HfZrO₄ (Pc), Hᵢ-C_O complex, O site, CN = 2 Hf + 1 Zr, ⟨d⟩ = 2.11 Å, M = 1 μB (q = 0) and 0 μB (q = -1), metastable geometry for q = -1 by DD-r²SCAN (remark: one charge is never the lowest (negative U); the host also self-traps holes; such barriers missed their lab check, and real ones can be far lower) -> Marcus capture barrier (hole capture at charge -1) 0.94 eV
Si vacancy near the Si₂N₂O/Si(001) interface, 4-fold Si-coordinated site in Si, 5.0 Å away from interface 2, EF = EV(Si), μ from elemental Si by HISS (remark: one site in one model; not checked against measurements) -> formation energy (charge 0) 3.82 eV
3C-SiC (F-43m), point defect Pt_Si, q = +1, 1 unpaired spin, without phonon-carrier scattering by r²SCAN + T-matrix and Boltzmann transport (remark: this method missed its lab check on dopants that give free carriers; the defect's scattering is probably a little low; leaves out scattering by the defect's spin or reorientation; rough, as its electronic state depends on the k-points; sensitive to a small gap between the defect's levels) -> threshold defect concentration (lowering the lattice thermal conductivity at 300 K by 10%) 2.6e+17 cm⁻³, threshold defect concentration (lowering the lattice thermal conductivity at 300 K by 50%) 9.6e+18 cm⁻³
bare Ir(111), ordered monolayer of the phosphonic acid C8H19O3P (R-PO(OH)2 → RPO3* + H2, R = octyl), 3.93 molecules per nm², 1 per cell by rev-vdW-DF2 -> number of gauche bonds in the tails 0 per cell, mean number of bonds to the surface 3 per molecule, mean bond length from the molecule's O to the surface's Ir 2.07 Å
reaction SiH(NH₂)₂-SiH₃ + HF in water that cleaves the Si-Si bond (cluster model of Si-rich nitride), 3 added explicit waters, c(etchant) = 1 mol/L, along the associative path by ωB97M-V/SMD//B3LYP-D4 (remark: this method missed its lab check; the change with temperature is unreliable; probably overstates the barrier, as another protonated group would leave first) -> Gibbs energy barrier at 80 °C (largest rise from the reactants or any minimum reached first) 62.1 kJ/mol, log10 of the Eyring rate per bond in s⁻¹ (80 °C, 1 mol/L of etchant) 3.7
Al (fcc) sigma-3 (112)[1-10] symmetric tilt grain boundary containing Zr, one solute per 0.78 nm² of boundary area by RPBE (remark: the same calculation in r2SCAN missed its lab check; may depend on the cell's size) -> segregation energy from a substitutional site in bulk Al (negative if bound) (most stable site) -0.45 eV
short-circuited metal-insulator-metal stack (metal: Pt(111), insulator: wurtzite AlN(0001)), 8 cation planes thick, fcc Pt strained to fit the film, abrupt single-domain model, with 1/3 N removed and 1/3 O added for each outermost cation at its top interface, at the bottom electrode by r²SCAN+rVV10 (remark: this method missed its lab check; an electrode reconstructed; includes any change in the interface's bonding) -> change in the electron barrier on polarization switching (pointing away from the electrode minus toward it) -0.03 eV, effective screening length -0.001 Å
Si(100)-(2×1), with one I on each dimer atom, etch step (*Si)2(*SiI)SiI → the surface without it + SiI2(g) (SiI2 leaving, with its neighbour's I), 1.18 nm² cell by r²SCAN+rVV10 (remark: includes the strain of a crowded layer; the saddle may be that of another motion) -> Si-I distance at the transition state (a bond that the reaction forms) 2.51 Å, Si-I distance at the transition state (a bond that the reaction breaks) 4.06 Å, Si-Si distance at the transition state (a bond that the reaction breaks, shortest of 3) 3.41 Å, Si-Si distance at the transition state (a bond that the reaction breaks, longest of 3) 4.72 Å, lower bound on the transition state's imaginary frequency 26 cm-1
a-HfO₂/a-In₃GaZn₂O₈ stack, added O atom (bonded to 1 O at 1.45 Å, 1 Zn at 2.12 Å and 1 Hf at 2.21 Å; 1.0 Å into the amorphous HfO2 from the interface) at interstitial O (charge 0; 1.0 Å into the amorphous HfO2 from the interface) in a stack by PBEsol ΔSCF on HSE06 geometries (remark: atoms' shifts narrowly missed their lab check; one small model of the interface) -> core-level O 1s binding-energy shift (relative to the mean line inside the amorphous HfO2 without the defect) 1.60 eV, initial-state part of the O 1s shift (relative to the mean line inside the amorphous HfO2 without the defect) 1.62 eV, final-state (screening) part of the O 1s shift (relative to the mean line inside the amorphous HfO2 without the defect) -0.02 eV
InF₃ (bulk) (R-3c), etch reaction InF3(s) + 2 Hdmae(g) → InF(dmae)2(g) + 2 HF(g) (dmae = 2-dimethylaminoethoxide) by ωB97M-V//r²SCAN+rVV10 (remark: only r2SCAN+rVV10 has a lab check's verdict) -> overall reaction energy per atom removed 2.16 eV
I transfer from adsorbed MoO₂I₂ to the Mo/Si-terminated tetragonal MoSi₂(110) surface to give MoO₂I* and I* by harmonic transition-state theory on rev-vdW-DF2 (remark: this method missed its lab check on barriers; it probably has a faster way to split) -> log10 of the forward rate constant in s⁻¹ (200 °C) 10.1, log10 of the forward rate constant in s⁻¹ (300 °C) 10.5, log10 of the forward rate constant in s⁻¹ (400 °C) 10.8, log10 of the backward rate constant in s⁻¹ (300 °C, per site at unit coverages) 11.3, log10 of the reaction probability per collision from the gas (300 °C) 0.0
clean Ge(001)-(2×1) apart from the reaction site, reaction SiCl2* → SiCl* + Cl* (decomposition of an adsorbed fragment; the group's Cl moves to a surface Ge atom that is two bonds from its site) bridging the two atoms of one dimer (Ge and Ge), in-plane supercell area 2.56 nm² by transition-state theory on rev-vdW-DF2//r²SCAN+rVV10 (remark: r2SCAN+rVV10 missed its lab check on barriers) -> log10 of the rate constant of crossing the barrier in s⁻¹ (300 °C) 6.8, log10 of the rate constant of crossing the barrier in s⁻¹ (400 °C) 7.7, log10 of the rate constant of crossing the barrier in s⁻¹ (500 °C) 8.3
α-cristobalite SiO2(101) with 4.9 single silanols per nm², band of the Si-O stretch of OH bonded to Si (mixed with the motion of the slab's own bonds; 5 modes per cell) at the reacting site after the step O-SiMe3* + Al2Me6 → O-Al2Me5* + SiMe4 (earlier: SiMe3(NMe2) binds at O-H and loses NMe2 as HNMe2), 1.6 nm² cell by rev-vdW-DF2 (remark: not checked against measurements; the product may have lower forms) -> infrared intensity (per cell, field normal to the surface) 120 km/mol
non-crystalline Ga-Zn oxide of metal composition Ga:Zn = 1:2, Ga atom (bonded to 4 O at 1.82 to 1.89 Å), quenched sample no. 4, free of defects by r²SCAN with semicore states (remark: such values missed their lab check; a learned potential made the glass; the sign means little, as η is near 1) -> quadrupole coupling C_Q of ⁷¹Ga -14.3 MHz
RhO(CH2CHCH2) adsorbed on Rh(100) by RPBE//rev-vdW-DF2 (remark: the same calculation in rev-vdW-DF2 missed its lab check) -> formation energy (against Rh(s), CH4(g), H2O(g) and H2(g)) 4.35 eV
bare amorphous InGaZnO4, one impact of a neutral 25 eV H atom, incident along the normal, aimed at a point 0.1 Å from the highest In atom, on a line that passes 1.69 Å from O at the top and 0.10 Å from In 1.2 Å below the top, slab at 0 K, depths below the host's highest atom, negative above it by r²SCAN molecular dynamics (remark: the pseudopotentials make the closest collision's repulsion too high; one trajectory, not a mean; a learned potential made the glass) -> distance from the projectile to its nearest atom (at 5.4 fs) 1.25 Å, distance from the projectile to its nearest atom (at 6.4 fs) 1.89 Å, distance from the projectile to its nearest atom (at 7.3 fs) 2.48 Å, distance from the projectile to its nearest atom (at 8.2 fs) 2.95 Å
aminated monoclinic HfO2(001), with 3.8 bridging NH2 and 3.8 bridging OH per nm², band of the wag of NH2 bonded to two Hf (2 modes per cell) at the reacting site after the step N-H* + HfCl4 → N-HfCl3* + HCl, 1.1 nm² cell by rev-vdW-DF2 (remark: not checked against measurements; the product may have lower forms) -> infrared intensity (per cell, field normal to the surface) 11 km/mol
Zn4SeS3 (P-43m), Co on Zn's site, an ordered alloy by DD-RSH-CAM (remark: this method missed its lab check) -> only stable charge 0.00 e
reaction Co(Me-amd)2* → Co(Me-amd)* + Me-amd* on Co(0001), Me-amd: N,N'-dimethylacetamidinate by rev-vdW-DF2 (remark: this method missed its lab check) -> activation barrier from the adsorbed reactant 1.00 eV, energy of the transition state relative to the gas-phase reactant -2.46 eV
MFM capacitor at V = 0 (film: Pca21 Hf₀.₅Zr₀.₅O₂ (001), both electrodes: TaN (111) with Ta termination), 8 cation planes thick, ordered alloy, rock-salt TaN strained to fit the film, abrupt single-domain model, polarization counted from cubic fluorite, with 1 O removed for each outermost cation at its top interface, polarized away from the top interface, at the interface that the polarization points toward by r²SCAN+rVV10 (remark: not checked against measurements) -> areal density of contacts from the film's Hf to the electrode's Ta 15.1 per nm², shortest length of contacts from the film's Hf to the electrode's Ta 2.93 Å, mean length of contacts from the film's Hf to the electrode's Ta 3.37 Å
amorphous In-Ga oxide (In:Ga = 1:5), Ga atom (neighbours O at 1.81, 1.81, 1.82 and 1.96 Å; nearest metal Ga at 3.10 Å; 3.5 Å from the defect) at an O vacancy with one H 3.0 Å away (charge 0; as H on metal; the missing O was bonded to 3 Ga; the metals nearest to the vacant site are Ga at 1.6 Å, Ga at 1.8 Å, Ga at 2.2 Å, Ga at 3.5 Å and Ga at 3.5 Å) by HSE06 on r²SCAN geometries (remark: a learned potential made the glass; this form is never the stable one in HSE06) -> net s spin on the atom (in its PAW sphere) 0.003 electrons, net p spin on the atom (in its PAW sphere) 0.005 electrons, net d spin on the atom (in its PAW sphere) 0.001 electrons
gaseous Pt(C9H12F6NO2)2 (C9H12F6NO2 has SMILES COCCN=C(C)CC([O-])(C(F)(F)F)C(F)(F)F), from the crystal with space group P-1, 1 formula unit per primitive cell, hypothetical packing copied from the Pd analogue by r²SCAN on an unrelaxed geometry taken from a crystal -> energy of the S = 1 state relative to the S = 0 state 258 kJ/mol
SiH₃(NiPr₂) on the GaN(0001) surface with 3/4 ML OH and 1/4 ML H₂O on the top Ga atoms, 0.95 intact molecules per nm² by r²SCAN+rVV10 (remark: not checked against measurements; the slab has an unscreened polarization field; the surface is metastable, as it has a lower form) -> adsorption energy (negative if bound) -0.58 eV
C-type Y₂O₃, point defect Zr_Y, Y site surrounded by 6 O atoms averaging 2.28 Å away, m_tot(q = 0) = 1 μB, m_tot(q = -1) = 0 μB, q = 0 not in its ground-state configuration by HSE06 -> transition level above valence band (0/-1) 5.25 eV, transition level below conduction band (0/-1) 0.41 eV